Calculated properties

Calculations on the recoil ejection of MgF from the surface of fluorinated MgO(111), with 13.1 bridging F per nm² (kick along the outward normal to the group MgF as a whole with ligands that it shared with its neighbours, which has 3 Mg-O, 2 Mg-F and 2 F-Mg bonds to the surface and whose Mg lies 0.96 Å below the highest atom, 0.91 nm² cell at 0 K, one trajectory after a recoil of 14.01 eV) with r²SCAN molecular dynamics yield a MgF restoring force (t = 6.94 fs) of 4.21 eV/Å, a MgF restoring force (t = 14.3 fs) of 2.67 eV/Å, a MgF restoring force (t = 21.82 fs) of 1.98 eV/Å, a MgF restoring force (t = 29.54 fs) of 2.13 eV/Å, a MgF restoring force (t = 37.98 fs) of 2.30 eV/Å and a MgF restoring force (t = 47.43 fs) of 2.46 eV/Å.